DFT results

When SiGe$_{5}$N$_{8}$ [Pm, #6] is calculated with DFT-PBEsol, the electron effective mass is 0.28 m0.
When the titanium tungsten telluride TiWTe$_{8}$ [P422, #89] (-1.2% biaxial strain in the (001) plane) is calculated with DFT-PBEsol, the E(ε) − E(0) is 3.171 meV atom⁻¹ and the average in-plane stress (tensile positive) is -1.503 GPa.